{"compound": "clean Si(001)-(2×1) surface", "system": "band of the Ge-Si stretch of SiH bonded to two Cl and Ge (mixed with the motion of the slab's own bonds; one mode per cell) at the reacting site after the step SiH2Cl2(g) → SiHCl2* + H* (at the two atoms of one dimer (bare Si and bare Ge)), A_cell = 2.4 nm²", "method": "r2SCAN+rVV10", "remark": "the product may have lower forms", "ω_harm [cm⁻¹]": 360, "harmonic band position after H → D exchange [cm⁻¹]": 346}
{"compound": "amorphous SiO2 with 4.1×10¹⁴ OH/cm²", "system": "reaction O-H* + SiH3Cl → O-SiH3* + HCl, cell footprint 1.45 nm², gas pressure set to 10 Pa", "method": "transition-state theory on HSE06-D3(BJ)//r2SCAN+rVV10", "remark": "r2SCAN+rVV10 missed its lab check on sticking probabilities; one patch of a glass that a learned potential made; the adsorbed and transition states count from slightly different forms of the surface; the reference surface relaxed to a lower form; the slab has a lower form", "log10(net TOF / s⁻¹) at 150 °C, without competing reactions": -6.1, "log10(net TOF / s⁻¹) at 250 °C, without competing reactions": -4.9, "log10(net TOF / s⁻¹) at 350 °C, without competing reactions": -4.0, "log10(net TOF / s⁻¹) at 450 °C, without competing reactions": -3.4}
{"compound": "Ru(0001)-(2×2) with 0.25 ML of O in hcp sites", "system": "S atom (bonded to H and C, and to Ru of the surface; donating an H bond to O) of intact adsorbed EtSH, θ = 0.99 nm⁻²", "method": "RPBE ΔSCF on r2SCAN+rVV10 geometries", "remark": "its lab check passed, but had no case like this", "binding energy of the S 2p3/2 photoemission line (zero at the Fermi level, calibrated using one measured line) [eV]": 163.30}
{"compound": "polar orthorhombic (Pca21) HfO2", "system": "(011) film at -1% biaxial strain, uniform polarization reversal with oxygen crossing the cation planes, through Pbcm", "method": "GGA-PBEsol", "remark": "the same calculation in r2SCAN+rVV10 missed its lab check; real films switch at far lower fields", "intrinsic coercive field from the maximum slope of the switching path, forward [MV/cm]": 18.4, "intrinsic coercive field from the maximum slope of the switching path, backward [MV/cm]": 18.4}
{"compound": "the gas-phase reaction CFCOH → CFCO + H", "method": "r2SCAN+rVV10//PBE0-D3(BJ)", "heat of reaction, ΔH, at 298 K [kJ mol⁻¹]": 229.4}
{"compound": "amorphous gallium zinc oxide with an atomic Ga:Zn ratio of 5:1", "system": "H atom (neighbours Ga at 1.68 Å (which has 4 O), Zn at 1.82 Å (4 O); nearest O at 2.50 and 2.60 Å) at an O vacancy holding one H (charge 0; as H on metal; the missing O was bonded to 2 Ga and 1 Zn; nearest metals Ga at 1.9 Å, Ga at 2.0 Å, Zn at 2.3 Å, Ga at 3.2 Å and Ga at 3.3 Å)", "method": "LAK on r2SCAN geometries", "remark": "a learned potential made the glass; it may ionize in a larger cell; this form is never the stable one in HSE06", "N_s↑ − N_s↓ in the atom's PAW sphere [electrons]": 0.020}
{"compound": "the gas-phase dissociation Ge(iPr)Cl3 → GeCl3 + iPr", "method": "PBE0-D3(BJ)//ωB97X-D3(BJ)", "remark": "not checked against measurements", "BDE at 0 K [eV]": 3.01}
{"compound": "hydroxylated (-111) surface of monoclinic ZrO2 with 4.5 bridging OH groups per nm²", "system": "O atom (in CHO2; bonded to C, and to Zr of the surface; one of 2 alike) of reacted HCOOH (split into CHO2 (on Zr) and H (on O)), θ = 0.75 nm⁻²", "method": "PBEsol ΔSCF on r2SCAN+rVV10 geometries", "remark": "its lab check passed, but had no case like this; other products may be lower", "O 1s XPS peak position on a binding-energy scale zeroed at the adsorbate-free surface's vacuum level and calibrated with one measured line [eV]": 537.17, "O 1s CLS relative to the substrate component [eV]": 2.34}